Simulation summary

| Crystal | Symmetry | Method | Fermi-level DOS projected onto Ag 4d orbitals (per eV per Ag atom) | Fermi-level DOS projected onto Th 6d orbitals (per eV per Th atom) | Fermi-level DOS projected onto Th 5f orbitals (per eV per Th atom) | Fermi-level DOS projected onto Br 4p orbitals (per eV per Br atom) | Fermi-level DOS projected onto Cl 3p orbitals (per eV per Cl atom) |
|---|---|---|---|---|---|---|---|
| monoclinic Ag₃ThBr₂Cl₆ | C2/m | r2SCAN+rVV10 | 0.80 | 0.068 | 0.045 | 1.26 | 0.21 |